Task: estimate the PBE+D3(BJ) result for an isolated sheet of BiSbS3.
Answer: E_vac − E_CBM 5.18 eV

Task: estimate the DFT-PBEsol result for an isolated sheet of CoCrCl6 (+2% uniaxial strain along a shortest lattice vector).
Answer: E_vac − E_CBM 5.38 eV

Task: estimate the HSE06@PBE result for an isolated sheet of tin(IV) sulfide (-0.8% uniaxial strain along a shortest lattice vector).
Answer: E_vac − E_CBM 5.02 eV

Task: estimate the optB86b-vdW result for a sheet of WSe2.
Answer: E_vac − E_CBM 3.64 eV

Q: What does DFT-PBE give for an isolated sheet of InGaSSe (+1% biaxial strain in its plane) (remark: doubtful)?
A: The E_vac − E_CBM is 4.82 eV.

Task: estimate the r²SCAN+D3(BJ) result for an isolated sheet of Al2SeS.
Answer: E_vac − E_CBM 3.87 eV

Q: What does LAK give for an isolated sheet of GeInSbTe4 (remark: doubtful)?
A: The E_vac − E_CBM is 4.81 eV.

Task: estimate the DFT-PBEsol result for an isolated sheet of Hf2Se3S (-1.6% uniaxial strain along a shortest lattice vector).
Answer: E_vac − E_CBM 5.13 eV